DFT results

| crystal | symmetry | system | experimental value | functional | remark | result |
|---|---|---|---|---|---|---|
| cubic SrTiO3 | Pm-3m | Pb substituting for Sr, 1 in 8 | - | SCAN | doubtful: it includes the strain energy of another functional's geometry | substitution energy E_sub 4.94 eV |
| BaPbTi2O6 | Imm2 | - | - | DFT-LDA | - | atomic volume 12.2 Å3/atom |
| tantalum disulfide (TaS₂) | #166 | sheet, 1 monolayer | - | DFT-LDA | doubtful: it includes the strain energy of another functional's geometry | ΔHf -1.15 eV per atom |
| FPSrZn | - | (100) film, ≈8 Å thick, Zn → Cd substitution at the outermost Zn sites | - | DFT (PBE) | - | E_vac − E_CBM 3.05 eV |
| TiNbO₄ (titanium niobium oxide) | #119 | (100) slab, slab thickness = 3.9 Å | - | BLYP | - | electron work function 3.67 eV |
| InAlGaAs3 | C2221 | - | - | DFT (r2SCAN) | - | atomic volume 24.6 Å3/atom |
| BiBrCdS₂(110) surface | #12 | slab thickness = 7.8 Å | - | HSE03 | - | computed minimum direct energy gap 2.708 eV |
| Br₂GeLa₂ | #166 | sheet, 2 monolayers | - | r2SCAN+rVV10 | - | computed bandgap energy 0.62 eV |
| FeNiC2O6 | R-3 | - | - | DFT (r2SCAN) | doubtful: it includes the strain energy of another functional's geometry | formation energy referenced to the R3̄c phases of FeCO₃ and NiCO₃ -0.279 meV atom⁻¹ |
| ClCsIRb | #99 | neutral Cl vacancy (V_Cl), vs. pure elements, 32 atoms/cell | - | DFT (PBE) | - | ΔEf 4.14 eV |
| NbMoSe₄ (niobium molybdenum selenide) | #8 | - | - | DFT-LDA | doubtful: it includes the strain energy of another functional's geometry | ΔHf -0.80 eV per atom |
| tin monoxide (SnO) | - | sheet | - | DFT (r2SCAN) | - | E_vac − E_CBM 2.27 eV |
| TiMoN (titanium molybdenum nitride) | #109 | (110) slab, slab thickness = 5.9 Å | - | DFT (PBE) | - | density of states N(E) averaged over approximately EF ± 0.2 eV 0.957 states/eV per atom |
| S₅SeSn₃ | #156 | - | - | SevenNet-l3i5+D3(BJ) (machine-learned potential) | - | elastic stiffness coefficient c44 9.77 GPa |
| TiNiCuZn | P4mm | - | - | PET-OMat-S (machine-learned potential) | - | ΔHf -0.23 eV per atom |
| carbon (C) | - | sheet | - | LAK | - | electron work function 4.21 eV |
| ordered Sn₀.₃₇₅Si₀.₁₂₅Ge₀.₅ | #215 | substitutional Sb on the Sn site (Sb_Sn), 1 of 12 replaced | - | DFT (r2SCAN) | doubtful | density of states N(E) averaged over approximately EF ± 0.4 eV 0.137 states/eV per atom |
| Nb₃B₂ (niobium boride) | #127 | - | - | revTPSS | - | density of states N(E) averaged over approximately EF ± 0.4 eV 0.319 states/eV per atom |
| ordered Sn₀.₅Ge₀.₂₅Si₀.₂₅(112̄0) surface | #160 | 6.4 Å film with H-terminated surfaces | - | PBE+D3 | - | surface energy referenced to the bulk and molecular H₂ 0.433 J/m2 |
| ordered AgCl₀.₅Br₀.₅ | #166 | neutral Br vacancy (V_Br), -1.5% equibiaxial strain in (0001) ∥ cubic {111}, supercell size: 28 atoms, pure elemental reservoirs | - | DFT (PBEsol) | doubtful: it includes the strain energy of another functional's geometry | ΔEf 2.75 eV |
| RuCuAl4 | I422 | - | - | DFT-LDA | - | computed bandgap energy 0.00 eV |
| SeTe | #3 | - | Se0.5Te0.5 (alloy, P3121): optical gap = 0.75 eV (approximate, nominal composition, optical absorption) | DFT-LDA | - | computed bandgap energy 0.00 eV |
| vulcanite copper monotelluride | - | sheet, 2 monolayers | - | r2SCAN+D4 | - | density of states N(E) averaged over approximately EF ± 0.2 eV 0.351 states/eV per atom |
| Ge₂MoNbSi₆W₂ | #6 | - | - | DFT (PBE) | doubtful: it includes the strain energy of another functional's geometry | ΔHf -0.30 eV per atom |
| TiBiSc2O6 | R3 | - | - | DFT (r2SCAN) | doubtful: it includes the strain energy of another functional's geometry | ΔHf -2.96 eV per atom |
| YScInN3 | - | (010) film, about 7 Å thick (on the ordered crystal's own axes), with La for the outermost Y | - | SCAN | - | E_vac − E_CBM 1.89 eV |
| GaAlP2 | R3m | (11-20) surface, 7.8 Å film | - | DFT (PBEsol) | - | E_vac − E_CBM 4.32 eV |
| aluminum nitride (AlN) | - | - | formation enthalpy = -322 kJ/mol | DFT (r2SCAN) | - | ΔHf -1.63 eV per atom |
| TaNbW₂Si₈ (tantalum niobium tungsten silicide) | #35 | - | - | PET-OMat-S (machine-learned potential) | without LO-TO splitting | highest Γ-point phonon frequency 393 cm-1 |
| thallium(I) fluoride-I | - | sheet, 4 monolayers | - | rev-vdW-DF2 | - | average electron effective mass 0.33 m_e |
| indium (In) | #139 | - | - | r2SCAN+SOC | - | density of states N(E) averaged over approximately EF ± 0.2 eV 0.414 states/eV per atom; average Fermi velocity 15.66 10⁵ m/s |
| ordered Sn₀.₂Si₀.₈C | #8 | - | - | DFT (PBE) | - | a 10.59 Å; unit-cell edge length b 3.186 Å; unit-cell parameter c 7.830 Å; ρ 4.203 g/cm^3; average distance from each atom to its closest neighbor 1.915 Å; average distance between Sn and its 4 nearest neighbours 2.145 Å |